Simulation summary

With r2SCAN-D4//ωB97X-D3(BJ), we obtain for the gas-phase protolysis MoCp2Cl2 + N2H4 → Mo(NH2NH)CpCl2 + CpH (remark: the same calculation in ωB97M-V missed its lab check on activation energies; a far lower saddle may exist) a transition-state enthalpy at 298 K (relative to the separated reactants, triplet path, step 1 of 2) of 52.6 kJ/mol.
Calculations on a Li–Zn defect pair (Li_Al–Zn_Al) in aluminum nitride AlN (spin-3/2 center with charge 0, near-Cs symmetry) with HSE06 yield a net spin on all the Al atoms of 0.01 electrons, a net spin on all the Li atoms of 0.11 electrons, a net spin on all the N atoms of 2.85 electrons and a net spin on all the Zn atoms of 0.04 electrons.
Calculations on Mn substituting for Si (Mn_Si) in zircon-type HfO4Si (under the most favourable growth conditions for the dopant, Δμ_Mn = -4 eV and Δμ_Si = -7.1 eV relative to the elemental phases) with r2SCAN with HSE06 band edges (remark: a lower state may be missing; not checked against measurements) yield a formation energy with Fermi level at valence band top (charge +3) of -1.32 eV.
With ωB97M-V//ωB97X-D3(BJ), we obtain for the gas-phase ligand transfer PtH(CH3)(1,5-cod) + AlH3 → PtH2(1,5-cod) + AlH2(CH3) (cod: 1,5-cyclooctadiene) (remark: not checked against measurements; one step's saddle wasn't found in DFT) a transition-state enthalpy at 298 K (relative to the separated reactants, singlet path, step 1 of 2) of -65.5 kJ/mol.
With r2SCAN+rVV10, we obtain for a C atom (in C5H16NSi2; bonded to 3 H and Si; one of 5 alike) of reacted SiMe3(NHSiMe3) (split into C5H16NSi2 (on N and Si) and CH3 (on Si)) on bare (0001) β-Si3N4 (adsorbate coverage of 0.67 per nm²) (remark: the surface is metastable, as it has a lower form; other products may be lower) a shortest bond length C-H of 1.09 Å, a longest bond length C-H of 1.10 Å, a bond length C-Si of 1.86 Å and a height above the adsorbate-free surface's top heavy atom of 2.3 Å.
Calculations on an O atom (bonded to 1 In and 2 Ga; 3.34 Å from the defect) at interstitial H (charge -1; as H on metal; nearest metals Ga at 1.5 Å, Ga at 2.6 Å, Ga at 2.6 Å, In at 2.9 Å and Zn at 3.2 Å) in a-In–Ga–Zn–O with cation ratio In:Ga:Zn = 1:4:1 with r2SCAN (remark: not checked against measurements; a learned potential made the glass; usually not the lowest form at this charge; includes a lasting rearrangement of the glass; without the cell's charged background, about 0.2 eV higher per unit of positive charge; with the core hole its sign may differ) yield an initial-state O 1s binding-energy shift (relative to its element's mean in the defect-free film) of -0.27 eV and an initial-state O 1s binding-energy shift (relative to the same atom without the defect) of -0.05 eV.
Calculations on Ni3Al intermetallic in Pm-3m, no. 221 (L12-ordered, fully relaxed [110] tensile test) with PBEsol yield a transverse strain (along [001], at 1% tensile strain) of -0.7 %, a transverse strain (along [001], at 2.5% tensile strain) of -1.8 %, a transverse strain (along [001], at 5% tensile strain) of -3.9 %, a transverse strain (along [001], at 6.2% tensile strain) of -5.1 %, a transverse strain (along [001], at 7.5% tensile strain) of -6.5 % and a transverse strain (along [001], at 10% tensile strain) of -9.3 %.
With harmonic transition-state theory on optB88-vdW//rev-vdW-DF2, we obtain for the reaction SiH2Cl2* → SiHCl2* + H* on Si-terminated IrSi(011) (axes b < a < c) precovered with 4.4 PF3 per nm² (A = 1.57 nm²) (remark: the same calculation in rev-vdW-DF2 missed its lab check on clean surfaces' barriers) a log10 of the forward rate constant in s⁻¹ (200 °C) of 4.0, a log10 of the forward rate constant in s⁻¹ (300 °C) of 5.2, a log10 of the forward rate constant in s⁻¹ (400 °C) of 6.1, a log10 of the backward rate constant in s⁻¹ (300 °C, per site at unit coverages) of 7.2 and a log10 of the reaction probability per collision from the gas (300 °C, if the layer doesn't block it) of -6.9.
With rev-vdW-DF2, we obtain for the band of the bend of OH bonded to Hf and Si (one mode per cell) at the reacting site before the step O-HfCl2(OH)* + H2O → O-HfCl(OH)2* + HCl (earlier: HfCl4 binds at O-H and loses Cl as HCl, then H2O replaces the grafted group's Cl with OH, releasing HCl) on SiO2(101) (α-cristobalite, 4.9 single silanols/nm²) (simulation cell of 1.6 nm²) (remark: such values missed their lab check in r2SCAN+rVV10) a harmonic wavenumber of 1019 cm-1.
Calculations on a Zr–O defect pair (Zr_Ga–O_i) in beta-Ga2O3 (charge 0, spin 1/2, on the Ga site with 6 O at a mean 2.00 Å, about C1 symmetry, nucleus: O with 3 Ga at 1.81 to 1.97 Å, 4.41 Å from the atom with the most spin) with HSE06 (remark: this charge is never the stable one) yield a principal ¹⁷O hyperfine value (smallest in size) of -9.10 MHz, a principal ¹⁷O hyperfine value (middle in size) of -9.22 MHz, a principal ¹⁷O hyperfine value (largest in size) of -22.1 MHz and a core-polarization part of the isotropic ¹⁷O hyperfine coupling of 3.31 MHz.
With HSE06 on r2SCAN geometries, we obtain for an In atom (bonded to 6 O; 3.70 Å from the defect) at an O vacancy with one H 2.9 Å away (charge -1; as H on metal; the missing O was bonded to 2 Ga and 1 Zn; the metals nearest to the vacant site are In at 2.1 Å, In at 2.1 Å, Zn at 2.2 Å, Zn at 3.3 Å and Ga at 3.4 Å) in a-In–Ga–Zn–O with cation ratio In:Ga:Zn = 2:1:2 (remark: such values missed their lab check, which had only other elements; a learned potential made the glass; it may ionize in a larger cell; metals trap two of the electrons, and in HSE06 such forms are almost never as stable as charge +1; includes a lasting rearrangement of the glass) a quadrupole coupling C_Q of ¹¹⁵In of -198 MHz.
With ωB97M-V/SMD//B3LYP-D4, we obtain for the aqueous cleavage of the Si-N bond of Si(NH2)2(OH)-NHSiH3 (a cluster model of silicon nitride) by water (6 further explicit waters, in pure water, associative path) (remark: this method missed its lab check) an electronic energy of the third intermediate relative to the separated reactants (adduct) of -87.8 kJ/mol, an electronic energy of the fourth transition state relative to the separated reactants (H transfer) of -32.6 kJ/mol, an electronic energy of the fourth intermediate relative to the separated reactants (adduct) of -48.9 kJ/mol, an electronic energy of the fifth transition state relative to the separated reactants (H transfer) of -48.3 kJ/mol, an electronic energy of the fifth intermediate relative to the separated reactants (adduct) of -56.1 kJ/mol and an electronic energy of the sixth transition state relative to the separated reactants (Si-N breaks) of -51.7 kJ/mol.
With LDA + Kubo-Greenwood on PBEsol geometries, we obtain for a random distribution of Cu on the Al sublattice of Al3Sc intermetallic in Pm-3m, no. 221 (8% of Al sites, equivalent to 5.8 per 100 total lattice sites, no thermal vibrations, isotropic average) a residual resistivity of 23.2 μΩ cm and a residual resistivity per defect concentration of 4.0 μΩ cm per % of sites.
Calculations on one CH4 molecule in amorphous As2Se3 (at one cell's lowest site, centred 2.63 Å from the nearest atom of the undisturbed glass, closest contact H to Se 2.70 Å) with PBE0-D3(BJ) on r2SCAN+rVV10 geometries (remark: not checked against measurements; a learned potential made the glass) yield a solution energy (from the free gas, negative if bound) of -0.14 eV.
With RPBE, we obtain for interstitial B at the coincidence interface of Al-terminated θ-CuAl2(001) with Ti(0001) (1 solute per 1.08 nm², 3:15 surface unit cell match, twist angle 15°, Ti strain 0.1% and -3.6%) (remark: the same calculation in r2SCAN missed its lab check; an idealized interface, with no sites tried inside the Ti; the partner has distorted; may depend strongly on the coverage; the interface was relaxed in a higher electronic state; a lower, rearranged form isn't counted; the conductor would break within itself first; the fracture surfaces are metastable) a Rice-Wang change in the work of separation per solute atom (negative if embrittling) (solute on the CuAl2 fracture surface) of 1.98 eV.
Calculations on an ordered monolayer of the alcohol C4H10O (R-OH → RO* + H*, R = butyl, H* on a surface anion) on bare RuO2(110) (5.1 molecules per nm², 2 per cell) with r2SCAN+rVV10 on rev-vdW-DF2 geometries (remark: not checked against measurements; r2SCAN+rVV10's magnetism here may be an artefact) yield a work function of the uncoated surface of 5.61 eV.